Calculated properties

interstitial H at the Σ5 (310)[001] symmetric tilt grain boundary in fluorite CoSi2, one solute atom per 0.89 nm² / r2SCAN (remark: not checked against measurements; the host has moments that may be an artifact; the fracture surfaces are metastable) / Rice-Wang embrittlement energy per solute atom, signed negative for embrittlers and positive for cohesion enhancers, solute at its lowest-energy site on either fracture surface -0.63 eV / Δ(2γ_int), solute at its most stable site on either fracture surface -0.11 J/m² / free-surface segregation energy ΔE_seg^FS in CoSi2, relative to the solute on an interstitial bulk site, for the most stable site on either fracture surface (negative = segregation favored) -1.46 eV
In-Ga-Zn oxide (amorphous, 1:2:1 metal atomic ratio), O vacancy holding one H (charge 0; as H on metal; the missing O was bonded to 1 In and 2 Ga; nearest metals Ga at 1.9 Å, Ga at 1.9 Å, Zn at 3.0 Å, Ga at 3.1 Å and Ga at 3.2 Å) / LAK on r2SCAN geometries (remark: not checked against measurements; a learned potential made the glass; this form is never the stable one in HSE06) / rms width of the whole ESR spectrum from In, Ga and H hyperfine coupling 560.1 mT / standard deviation σ of the entire In, Ga and H hyperfine pattern in ESR after removing the nucleus with the largest contribution 37.3 mT / participation ratio (PR) of the spin density as a fraction of a roughly 170-atom cell 0.037
wurtzite AlN(0001) capacitor with short-circuited Rh(110) electrodes, 8 cation layers, fcc rhodium pseudomorphic to the film, single ferroelectric domain, abrupt junctions / PBEsol with a finer k-mesh on r2SCAN+rVV10 geometries (remark: the same calculation in HSE06 missed its lab check) / n-type Schottky barrier with polarisation pointing away from the interface 3.03 eV / electron Schottky barrier height with polarization pointing toward the interface 2.10 eV / hole barrier height for polarization directed away from the interface 1.15 eV / p-type Schottky barrier with polarisation pointing towards the interface 2.09 eV
tetragonal P42/nmc ZrO2 with Gd substituting 12.5% of the cation sites and charge-compensating vacancies on 3.12% of the O sites, zero pressure, one Zr28Gd4O62 SQS / PBEsol (remark: the same calculation in r2SCAN+rVV10 missed its lab check; a more distorted form of the stress-free polar phase is lower) / energy difference from the polar Pca2_1 phase, E − E(Pca2_1) -50.0 meV per formula unit
TiN(111)–monoclinic HfO2(001)–TiN(111) sandwich structure, Hf atom (bonded to 4 O at 1.99 to 2.26 Å and 1 Ti at 3.10 Å; 2.5 Å into the monoclinic HfO2(001) from the electrode's outer plane) in a stack / r2SCAN (remark: one small model of the interface) / ground-state net Bader charge on the hafnium atom 1.51 e / number of screening electrons drawn onto the core-hole atom in states within roughly 1 eV of the Fermi energy 0.53
Hf0.25Zr0.75O2 (polar orthorhombic Pca2₁) doped with Y on 12.5% of the cation sublattice and charge-balanced by vacancies on 3.12% of O sites, fully relaxed, one Zr21Hf7Y4O62 special quasirandom structure (SQS), single-domain, x_1 along the long axis and x_3 along P, with P referenced to fluorite / r2SCAN (remark: not checked against measurements; a more distorted form of the stress-free polar phase is lower) / e33 -0.76 C/m2 / e31 -0.30 C/m2 / e32 -1.01 C/m2 / e15 0.13 C/m2 / e24 0.75 C/m2
subsurface N interstitial in Cu(111), 2.0 N atoms/nm², lowest-energy site 2.15–4.3 Å below the surface / rev-vdW-DF2 / vertical offset of N above the highest atoms of the clean substrate -3.05 angstrom / minimum N–Cu interatomic distance 1.93 angstrom / QTAIM charge of N -1.11 e
5-layer stack of BN in Ab Bc Ca Ac Ca stacking, sites labeled bottom to top, uppercase for anions and lowercase for cations / LDA (remark: not checked against measurements; the LDA lacks long-range dispersion) / interlayer binding energy Eb per interface 10.15 meV/Å²